Simulation summary

Calculations on tetragonal (P4mm) BaTiO3(001) sandwiched between short-circuited Cr(001) electrodes (17 cation planes thick, ending in BaO, bcc Cr strained to fit the film, started as one domain, polarity named as it started, at the interface that the polarization points away from) with r²SCAN+rVV10 (remark: not checked against measurements; the film split into two opposed domains, so its polarization and field are only means) yield an O(film)–Cr(electrode) contacts per unit interface area of 6.4 per nm², a shortest O(film)–Cr(electrode) distance of 1.76 angstrom, an average O(film)–Cr(electrode) bond length of 1.76 angstrom, a Ba(film)–Cr(electrode) contacts per unit interface area of 31.8 per nm², a shortest Ba(film)–Cr(electrode) distance of 2.73 angstrom and an average Ba(film)–Cr(electrode) bond length of 3.46 angstrom.